DFT results

- cluster of 5 Nb atoms on the bare MgO(100) surface, lowest-energy geometry found, no chemical reaction with the support: rev-vdW-DF2 (remark: the same calculation in r2SCAN+rVV10 missed its lab check; the program warned about an electronic state) per-atom atomisation energy of the adsorbed cluster into gas-phase atoms, leaving the clean slab 4.82 eV
- Nb_6 on clean Si(100)-p(2×2) with buckled dimers, lowest-energy geometry found, no chemical reaction with the support: HSE06+D3(BJ)//r²SCAN+rVV10 (remark: the same calculation in r2SCAN+rVV10 missed its lab check; an atom lies within the surface; rests on an intact structure that is metastable against reacting with the surface; the flat form isn't level) per-atom atomisation energy of the adsorbed cluster into gas-phase atoms, leaving the clean slab 6.24 eV, E_4 + E_2 − E<sub>N</sub> (adsorbed clusters, N the total number of atoms) 0.89 eV
- a 4-atom Sn cluster on 4H-SiC(0001), with one H on each top Si atom, lowest form found, unreacted with the surface: rev-vdW-DF2 (remark: the same calculation in r2SCAN+rVV10 missed its lab check; the program warned about an electronic state; a cluster changed between flat and heaped in this method) per-atom atomisation energy of the adsorbed cluster into gas-phase atoms, leaving the clean slab 2.43 eV
- a 3-atom Sn cluster on α-cristobalite SiO2(101) with 2.4 OSiMe3 and 2.4 OH per nm², lowest form found, unreacted with the surface: r²SCAN+rVV10 (remark: this method missed its lab check; may include a change of the surface itself; an atom lies within the surface) per-atom atomisation energy of the adsorbed cluster into gas-phase atoms, leaving the clean slab 2.00 eV
- 4-atom Ta nanocluster on adsorbate-free beta-Si<sub>3</sub>N<sub>4</sub>(0001), lowest-energy geometry found, no chemical reaction with the support: HSE06+D3(BJ)//r²SCAN+rVV10 (remark: the same calculation in r2SCAN+rVV10 missed its lab check; an atom lies within the surface; rests on an intact structure that is metastable against reacting with the surface; the surface is metastable, as it has a lower form) per-atom atomisation energy of the adsorbed cluster into gas-phase atoms, leaving the clean slab 7.72 eV, E_2 + E_2 − E<sub>N</sub> (adsorbed clusters, N the total number of atoms) 0.24 eV
- Bi ad-cluster of 5 atoms on a freestanding MoS<sub>2</sub> sheet one layer thick, lacking one in 16 of its top S atoms, lowest-energy geometry found, no chemical reaction with the support: r²SCAN+rVV10 (remark: this method missed its lab check) per-atom atomisation energy of the adsorbed cluster into gas-phase atoms, leaving the clean slab 2.33 eV